First-principles data

## near-interface Ge dangling bond with three Ge back-bonds at SiO2/Ge(001), 0.7 Å into the Ge from interface 1, total charge 0, reaction: Ge• + HCl → Ge-Cl + H
hybrid DFT (HSE06) results
remark: one path at one site in one model; the released atom ends up bonded, not free; an end point may not be fully relaxed; not checked against measurements
energy of the final state relative to the neutral dangling bond alone and HCl in the gas: 0.67 eV

## threefold-coordinated Si atom with one dangling bond and three O neighbours, near the interface between SiO2 and Si(110), 4.3 Å into the amorphous SiO2 from interface 2, total charge 0, reaction: Si• + HCl → Si-Cl + H
hybrid DFT (HSE06) results
remark: one path at one site in one model; the path dips below its end; not checked against measurements
energy of the final state relative to the neutral dangling bond alone and HCl in the gas: 0.02 eV